We ran DFT (LDA) on a (111)-oriented surface of Sc₆In₂O (Fm3̄m, no. 225) (15.4 Å thick film) and found that its density of states within about 0.2 eV of the Fermi level is 1.239 states/eV per atom. When Co₂Pt₃Cu₃ (R3m, no. 160) is calculated with MACE-MPA-0 (machine-learned potential), the bulk modulus is 188 GPa. When a (100)-oriented surface of LaPdZnGa₂ (I4̄m2, no. 119) (6.5 Å thick film) is calculated with DFT (r2SCAN), the density of states within about 0.2 eV of the Fermi level is 0.640 states/eV per atom. When Co₂Ni₂InSb (P6̄m2, no. 187) is calculated with DFT (PBEsol) (remark: not the ground state), the density of states within about 0.4 eV of the Fermi level is 1.005 states/eV per atom, the spin polarisation near the Fermi level is -44.95 % and the largest spin moment on one atom is 1.027 μB. When LaScNi2Si2 (P-3m1) is calculated with HISS, the calculated band gap is 0.0 eV. When a neutral vacant Cd site (Va_Cd) in CdO (Pm3̄n, no. 223) (supercell size: 24 atoms) is calculated with DFT (LDA), the net spin moment of the cell is 1.999 μB and the largest spin moment on one atom is 0.180 μB. We ran hybrid DFT (HSE06) on Hg replacing Cd (Hg_Cd) in Cu₂CdGeSSe₃ (P1, no. 1) (1 of 5 replaced) and found that its substitution energy is 0.9 eV. When Ba₄SiGeO₈ (Pm, no. 6) is calculated with DFT (r2SCAN), the mean electron effective mass is 0.48 m_e.